DFT results

We ran EAM (force field) on Co5Cu3 (P-6m2) and found that its shear modulus (Hill average) is 57.71 GPa, its Young's modulus (Hill average) is 154.0 GPa, its elastic constant C11 is 242.9 GPa, its elastic constant C12 is 134.4 GPa, its elastic constant C13 is 89.55 GPa and its elastic constant C33 is 277.4 GPa.

We ran GGA-PBE on NiCuSe2S2 (P2/m, No. 10) and found that its volume is 17.8 Å³/atom.

When BaMg2P2 (P-3m1, No. 164) (ε_biax = +1.5% in the (0001) plane) is calculated with r²SCAN, the theoretical smallest direct gap is 2.184 eV.

We ran MACE-MPA-0 (machine-learned potential) on RuCo3Si4 (R3, No. 146) and found that its formation energy is -0.61 eV/atom.

When Hf2AlB2 (Cmmm, No. 65) is calculated with SevenNet-l3i5 (machine-learned potential), the formation energy is -0.77 eV/atom.

We ran GGA-PBEsol on Ni6MnO8 (R-3m) and found that its largest spin moment on one atom is 2.739 μB.

We ran GGA-PBEsol on CuPt-ordered InGaAs2 (R3m, No. 160) (remark: without LO-TO splitting) and found that its highest zone-center phonon frequency is 246 cm-1.

When Ti2CO2 (I-4m2, No. 119) is calculated with PBE+D3(BJ) (remark: without LO-TO splitting), the highest zone-center phonon frequency is 723 cm-1.